{"compound": "SiH3(NiPr2) on hydroxylated wz-ZnO(0001) with 5.6 nm⁻² bridging OH", "system": "coverage 0.92 per nm², reacted: split into SiC6H16N (on O) and H (on Zn), 1 Si-H bond opened", "method": "r2SCAN+rVV10", "remark": "not checked against measurements; the slab has an unscreened polarization field; other products may be lower", "reactive adsorption energy from the gas (negative if exothermic) [eV]": -2.16}
{"compound": "SiHMe3 adsorbed on bare Ta(110)", "system": "coverage 0.81 per nm², reacted: split into SiC3H9 (on Ta) and H (on Ta), 1 Si-H bond opened", "method": "r2SCAN+rVV10", "remark": "this method missed its lab check; other products may be lower", "reactive adsorption energy from the gas (negative if exothermic) [eV]": -2.54}